{"formula": "CsGaF4", "sg": "No. 123", "xc": "HSE06+BSE", "binding energy of the lowest zero-momentum exciton [eV]": 1.543, "E_opt (first bright exciton) [eV]": 6.592, "index of refraction at 589 nm (excitons included)": 1.564}
{"formula": "CsMgAuSe2", "sg": "No. 67", "xc": "r2SCAN", "mean electronic dielectric constant ε∞": 4.658, "orientationally averaged refractive index in the long-wavelength limit": 2.158}
{"formula": "Pt4Zn", "sg": "No. 87", "xc": "HSE06", "elastic stiffness coefficient c33 [GPa]": 298.4, "elastic stiffness coefficient c44 [GPa]": 90.42, "Poisson's ratio (Hill)": 0.374, "longitudinal wave speed cL in a polycrystal [km s⁻¹]": 4.105, "shear sound speed (polycrystalline) [km s⁻¹]": 1.844, "Debye temperature (elastic) [K]": 251.4}
{"formula": "Y2CuAl3", "sg": "P3m1", "xc": "r2SCAN", "ΔEf [eV/atom]": -0.49}
{"formula": "Zr2Al", "sg": "No. 140", "case": "on the lattice of Zr2Si", "xc": "PBEsol", "product of resistivity and electron mean free path along the c direction [10⁻¹⁶ Ω m²]": 8.716}
{"formula": "La3YSe6", "sg": "No. 156", "xc": "DD-PBE0", "theoretical energy band gap [eV]": 2.48}
{"formula": "Be2CdZnS4", "sg": "No. 156", "xc": "AM05", "theoretical Eg (direct) [eV]": 1.918}
{"formula": "InGa2BAs4", "sg": "No. 160", "xc": "r2SCAN", "unit-cell edge length a [Å]": 3.940, "cell length c [Å]": 39.08, "density ρ [g/cm3]": 5.355, "average nearest-neighbor distance [Å]": 2.341}
{"formula": "Ge3Se4O2", "sg": "P1", "case": "+1.2% biaxial strain in the (010) plane", "xc": "PBEsol", "E(ε) − E(0) [meV/atom]": 1.343, "mean in-plane normal stress in the tension-positive convention [GPa]": 0.788}
{"formula": "Cd4HgS4Te", "sg": "No. 44", "case": "+2% biaxial strain in the (001) plane", "xc": "LDA", "remark": "doubtful: the gap is so narrow that the bands may be crossed or inverted", "theoretical Eg (direct) [eV]": 0.132}
{"formula": "wurtzite magnesium telluride", "case": "at 1 GPa", "xc": "sX-LDA", "theoretical energy band gap [eV]": 3.18, "measured": "MgTe (β, wurtzite, P63mc) at ambient pressure: band gap 3.49 eV (direct)"}
{"formula": "FeRh3Al2", "sg": "No. 123", "case": "-1.5% uniaxial strain along [100]", "xc": "r2SCAN", "cell length c [Å]": 9.045, "density ρ [g/cm3]": 8.780, "average nearest-neighbor distance [Å]": 2.568, "minimum first-shell distance around Fe [Å]": 2.598, "d_max from Fe to its first coordination shell [Å]": 2.598, "average Poisson strain [%]": 0.474}
{"formula": "MoPAs", "sg": "Cmc21", "xc": "HISS", "density of states within about 0.2 eV of the Fermi energy [states/eV per atom]": 0.098}
{"formula": "BaBi2O4", "sg": "No. 166", "xc": "HSE06+D3", "volume [Å3/atom]": 20.6}
{"formula": "Ga5N4As", "sg": "No. 119", "xc": "r2SCAN", "density of states within about 0.2 eV of the Fermi energy [states/eV per atom]": 0.070}
{"formula": "Hf3VP4", "sg": "No. 156", "case": "on the lattice of Hf3TiP4", "xc": "r2SCAN", "frequency of the lowest Γ-point optical mode (negative values denote imaginary frequencies) [1/cm]": 76.02}